Computed values

r2SCAN predicts that potassium platinum oxide (K3PtO2) (space group Pnnm) has a size of the spin moment per platinum atom with spin-orbit interaction included of 0.32 μ_B and a size of the spin moment per oxygen atom with spin-orbit interaction included of 0.17 μ_B.
r2SCAN+U gives cesium cobalt iron fluoride (Cs2Co3FeF12) (space group R-3m) a cell volume per atom of 15.6 Å^3/atom.
r2SCAN+U gives cobalt manganese oxide (CoMn2O4) (space group P1) an E_f of -1.81 eV per atom.
r2SCAN+U gives SrCu(OH)4·H2O (space group P2/c) a total magnetic moment per atom of 0.08 μB/atom.
r2SCAN+rVV10 gives NaNd4N2I7 (space group Pna21) (remark: 4f levels left out) a calculated bandgap energy of 3.01 eV.
r2SCAN+U+rVV10 gives C12H24Ca2N6NiO24 (space group P-1) a hull distance of 239 meV/atom and a calculated density of 1.99 g/cm^3.
r2SCAN predicts that Pd3Ag (space group I4/mmm) has a free-carrier plasma frequency of 4.77 eV, an rms electron group velocity at EF of 3.63 ×10⁵ m/s, a product of electrical resistivity ρ and carrier mean free path λ of 10.8 ×10⁻¹⁶ Ω m², a lowest plasma frequency ωp of 4.21 eV, a highest plasma frequency ωp in any direction of 5.03 eV and a ρλ product along the best axis of 10.0 ×10⁻¹⁶ Ω m².
r2SCAN predicts that VPt3 intermetallic (space group Pmmn) has a N(EF) including spin-orbit coupling of 0.79 per eV per atom and an E_coh (SOC) of 5.51 eV per atom.
r2SCAN+rVV10 gives sodium silver calcium bromide (Na2Ag2CaBr6) (space group C2/m) a dNN(Ag–Br) of 2.84 Å, a dNN(Ca–Br) of 2.87 Å and a dNN(Na–Br) of 2.91 Å.
r2SCAN predicts that bismuth zinc sulfide (Bi2ZnS4) (space group C2/m) has a DOS-weighted average of E − E_VBM over occupied S 3p states of -2.30 eV.
r2SCAN predicts that the 121Sb Mössbauer effect in dysprosium palladium antimonide (DyPdSb) (space group P6_3mc) has a Sb IS vs. InSb of 2.02 mm/s, a Sb Mössbauer quadrupole coupling constant e²qQ of -2.96 mm/s, a principal component of the electric field gradient at the antimony site of 6.76 ×10²¹ V/m² and a quadrupole asymmetry parameter for antimony of 0.00.
r2SCAN+rVV10 predicts that lanthanum palladium antimonide (LaPdSb) (space group P6_3/mmc) has a B0 of 89 GPa.
r2SCAN+rVV10 gives thallium silver zirconium selenide (Tl2Ag2ZrSe4) (space group C2/m) an electron density-of-states effective mass of 0.66 m_e, an effective density of states in the conduction band at room temperature of 1.3e+19 per cm³, an energy separation to the next conduction band of 0.85 eV, an effective mass of holes of 0.60 m_e, a valence-band density-of-states effective mass of 0.82 m_e and a valence-band effective DOS at room temperature of 1.9e+19 per cm³.
r2SCAN+rVV10 shifted to the HSE06 gap predicts that 3R-NbS2 has a RI (long-wavelength limit) of 4.50, an electronic part of the relative permittivity (εel) of 20.3, an index of refraction at 589 nm of 2.85, a Δn (long-wavelength limit) of 1.944, a birefringence at 589 nm of 0.762 and a direct optical absorption onset E_onset at 1 μm⁻¹ of 0.69 eV.
r2SCAN+rVV10 shifted to the HSE06 gap gives KCdPdCl6 (space group C2) a calculated onset energy in excess of the band gap Eg of 0.05 eV, a direct optical absorption onset E_onset at 10 μm⁻¹ of 3.21 eV, an absorption coefficient at 589 nm from direct transitions of 0.49 per μm and an ideal solar cell efficiency η (thickness L = 0.5 μm, direct absorption) of 10.1 %.
r2SCAN predicts that barium nickel germanide (BaNiGe) (space group Pnma) has a Ba 5d projected DOS at the Fermi level (states/eV per Ba atom) of 0.44, a Ni 3d projected DOS at the Fermi level (states/eV per Ni atom) of 0.73, a Ge 4s projected DOS at the Fermi level (states/eV per Ge atom) of 0.025 and a Ge 4p projected DOS at the Fermi level (states/eV per Ge atom) of 0.63.
r2SCAN predicts that TiV intermetallic (space group P4/nmm) has a λ at the reflectance dip of 460 nm and a dip reflectivity R_dip of 47 %.
r2SCAN gives FeIr5 intermetallic (space group P2/m) a ⟨q_Bader⟩(Fe) of 0.82 e and a ⟨q_Bader⟩(Ir) of -0.16 e.
r2SCAN+rVV10 predicts that Ni2CuBi4 intermetallic (space group Cmcm) has a cell volume per atom of 22.7 Å^3/atom.
r2SCAN gives niobium cobalt germanide (Nb2Co3Ge) (space group P6_3/mmc) a NN Co–Co separation of 2.32 Å, a dNN(Co–Ge) of 2.49 Å and a dNN(Nb–Co) of 2.83 Å.
r2SCAN predicts that UNi4Sn intermetallic (space group F-43m) has a 450 nm reflectance of 55 %, a 550 nm reflectance of 55 %, a 633 nm reflectance of 51 % and a 650 nm reflectance of 51 %.
r2SCAN+rVV10 gives potassium europium chloride (KEu2Cl6) (space group P-31m) a Eu 5d projected DOS at the Fermi level (states/eV per Eu atom) of 0.003, a Eu 4f projected DOS at the Fermi level (states/eV per Eu atom) of 4.43 and a Cl 3p projected DOS at the Fermi level (states/eV per Cl atom) of 0.075.
r2SCAN gives zirconium tin germanide (Zr5SnGe2) (space group I4/mcm) a free-carrier plasma frequency of 2.29 eV, an rms electron group velocity at EF of 2.15 ×10⁵ m/s, a product of electrical resistivity ρ and carrier mean free path λ of 21.8 ×10⁻¹⁶ Ω m², a lowest plasma frequency ωp of 1.90 eV, a highest plasma frequency ωp in any direction of 2.47 eV and a ρλ product along the best axis of 19.7 ×10⁻¹⁶ Ω m².
r2SCAN+rVV10 gives In2BaTe2S2 (space group Cccm) a ΔE(VB1–VB2) of 0.13 eV.